r2SCAN+rVV10 predicts that the reaction H* + H* → H2(g) (recombinative desorption) with one atom from each of two neighbouring top atoms that aren't dimerised (SiH-H and SiH-H) on hydrogen-passivated silicon (001) 2×1 surface at +1.5% strain parallel to the surface (slab model with a 2.44 nm² lateral cell) has a H-H distance at the transition state (a bond that the reaction forms) of 0.77 Å, a Si-H distance at the transition state (a bond that the reaction breaks, shorter of two) of 2.47 Å, a Si-H distance at the transition state (a bond that the reaction breaks, longer of two) of 2.51 Å and a lower bound on the transition state's imaginary frequency of 446 cm-1.
r2SCAN+rVV10 gives the reaction SnH2* → Sn* + H2(g) (elimination from an adsorbed fragment; the group's H leaves with one of its own H atoms) bridging the two atoms of one dimer (Ge and Ge) on otherwise unpassivated Si(001)-(2×1) with Ge in the topmost layer (slab model with a 2.36 nm² lateral cell) (remark: the surface rearranged as it relaxed) a H-H distance at the transition state (a bond that the reaction forms) of 1.12 Å, a Sn-H distance at the transition state (a bond that the reaction breaks, shorter of two) of 1.90 Å, a Sn-H distance at the transition state (a bond that the reaction breaks, longer of two) of 2.03 Å and a lower bound on the transition state's imaginary frequency of 1102 cm-1.